Calculated properties

At the PBE level, a (10-10) slab of VTaC2 (space group R-3m) (film 5.2 angstroms in thickness) shows a calculated band gap of 0.00 eV.